Computed values

Cs3TlPoS (P-1) | HSE | computed band gap 2.1 eV
Th3Zn2Sn4 (I-42d) | r²SCAN | magnetic moment 0.0 μB per atom
Y2PdSi3 (P6/mmm) | r²SCAN | bulk modulus 110 GPa
K3CrO4 (Fmm2) | r2SCAN+U | computed band gap 0.7 eV